* ZnSr2SbP in Ima2: AM05 calculated band gap 0.51 eV
* Ta2NbMoB4 in Amm2, neutral He interstitial, 24-atom cell: DFT (r2SCAN) density of states within about 0.4 eV of the Fermi level 0.334 states/eV per atom
* full-Heusler AuBa2Sb: PBE0-1/3 calculated band gap 1.85 eV
* CaLa2As2 in P4/mbm, (100) surface, 8.0 Å film: hybrid DFT (HSE06) calculated band gap 0.00 eV
* Hf5Ge3 in P6_3/mcm, indium on the germanium site, 1-in-12 replacement: hybrid DFT (HSE06) substitution energy 1.67 eV
* ordered Li3As0.5Sb0.5(11-20) surface in P-6m2, 9.0-Å-thick slab: BLYP electron affinity 2.43 eV
* W3Si4 in I4/mmm, (100) surface, 4.8 Å film: BLYP (remark: doubtful: it includes the strain energy of another functional's geometry) surface energy 2.07 J/m²
* CoRh2 in P-3m1: r2SCAN+rVV10 volume 12.8 Å³ per atom